Computed values

InGaZnO4 (amorphous, low density, 5.53 g/cm³), O atom (bonded to 1 Ga and 2 Zn; 3.63 Å from the defect) at interstitial H (charge +1; as a hydroxyl; nearest metals In at 2.5 Å, Zn at 2.6 Å, Zn at 2.8 Å, Ga at 2.9 Å and Zn at 3.2 Å) / HSE06 on r2SCAN geometries (remark: such values missed their lab check; a learned potential made the glass) / NQCC C_Q for ¹⁷O 5.67 MHz